According to HSE06, an O vacancy with extra NH, near the a-HfO2/a-SiO2 interface (5.5 angstroms inside the SiO2 (amorphous) from interface 1) (remark: one site in one model; shallow levels aren't counted) has a stable charge state at the a-HfO2 VBM of 2 e and a defect charge state with the Fermi level at the conduction band edge of amorphous HfO2 of 0.00 e.

According to HSE06, O vacancy in the vicinity of the a-Al2O3/a-HfO2 interface (a-Al2O3 side, 4.1 Å from interface 1, site with 3 Al nearest neighbors) (remark: one site in one model; shallow levels aren't counted; a nearby site is lower; a lower state of another sort isn't counted; a lower structure may be missing) has a stable charge state at the a-HfO2 VBM of 2 e and a defect charge state with the Fermi level at the conduction band edge of amorphous HfO2 of 0.00 e.